DFT results

DFT (LDA) predicts that Ga substituting for Zn (next to 3 Se and 1 Te) in Zn2HgSeTe2 (P3m1) (1 in 8) (remark: doubtful: the moment doesn't fit the electron count, so bands are partly filled on this k-mesh) has a net spin moment of the cell of 0.552 μB and a largest spin moment on one atom of 0.099 μB.

AM05 gives the point defect V_Ti⁰ (site 2 of 2) in ZrTi₃O₈ (C222, No. 21) (cell size N_atoms = 36) (remark: doubtful) a net spin moment of the cell of 3.999 μB.

DFT (LDA) gives the point defect Pb_Br⁰ in laurionite-type HPbOBr (cell size N_atoms = 32) (remark: doubtful: the moment doesn't fit the electron count, so bands are partly filled on this k-mesh) a net spin moment of the cell of 2.311 μB and a largest spin moment on one atom of 0.386 μB.

optB86b-vdW predicts that the point defect Ga_Ti (site 2 of 3) in Ba₂SrTi₃O₉ (P4mm, No. 99) (site fraction 1/6) (remark: doubtful: the moment doesn't fit the electron count, so bands are partly filled on this k-mesh) has a net spin moment of the cell of 0.524 μB and a largest spin moment on one atom of 0.060 μB.

DFT (LDA) predicts that the point defect V_Li⁰ in KLiMnO₂ (C2/m, No. 12) (cell size N_atoms = 30) has a net spin moment of the cell of 29 μB and a largest spin moment on one atom of 4.046 μB.

DFT-PBE predicts that a neutral Sc vacancy in rock-salt ScN (Fm-3m) (32-atom cell) has a net spin moment of the cell of 1.001 μB and a largest spin moment on one atom of 0.044 μB.

DFT-PBEsol predicts that the point defect S_Cl in antiperovskite Na₃OCl (site fraction 1/8) has a net spin moment of the cell of 0.999 μB and a largest spin moment on one atom of 0.129 μB.

DFT-PBE gives the point defect V_As⁰ in InAs (cell size N_atoms = 32) (remark: doubtful) a net spin moment of the cell of 0.349 μB and a largest spin moment on one atom of 0.018 μB.

DFT-PBE predicts that a neutral Zn vacancy in Mg2CdZnO4 (P4mm) (32-atom cell) (remark: doubtful: the moment doesn't fit the electron count, so bands are partly filled on this k-mesh) has a net spin moment of the cell of 0.668 μB and a largest spin moment on one atom of 0.164 μB.

PBE+D3(BJ) gives a neutral Li interstitial in beta-Si3N4 (P63/m) (28-atom cell) (remark: doubtful) a net spin moment of the cell of 0.000 μB and a largest spin moment on one atom of 0.000 μB.

PBE+D3 predicts that a neutral Cd vacancy (next to 3 Se and 1 Te) in Cd3SeTe2 (P3m1) (24-atom cell) (remark: doubtful: the moment doesn't fit the electron count, so bands are partly filled on this k-mesh) has a net spin moment of the cell of 0.846 μB and a largest spin moment on one atom of 0.148 μB.

PBE+D3(BJ) predicts that Te substituting for I in NiBrI (R3m) (1 in 8) (remark: doubtful: the moment doesn't fit the electron count, so bands are partly filled on this k-mesh) has a net spin moment of the cell of 0.791 μB and a largest spin moment on one atom of 1.237 μB.

rev-vdW-DF2 gives Ta substituting for W in WMoSe3Te (P3m1) (1 in 4) (remark: doubtful: the moment doesn't fit the electron count, so bands are partly filled on this k-mesh) a net spin moment of the cell of 0.587 μB and a largest spin moment on one atom of 0.087 μB.

WC predicts that the point defect In_Mg in SrMg₂As₂ (P3̄m1, No. 164) (with 25% indium and -3% equibiaxial strain parallel to (0001) in the ordered crystal's frame) (remark: doubtful: the moment doesn't fit the electron count, so bands are partly filled on this k-mesh) has a net spin moment of the cell of 0.511 μB and a largest spin moment on one atom of 0.075 μB.

DFT-PBE gives the point defect Ga_Si in ZnCdGeSiO₆ (R3, No. 146) (site fraction 1/4) a net spin moment of the cell of 0.999 μB and a largest spin moment on one atom of 0.076 μB.

LDA+U gives In substituting for Mn in a sheet of MnNiCl4 (25% In) a net spin moment of the cell of 22 μB and a largest spin moment on one atom of 4.566 μB.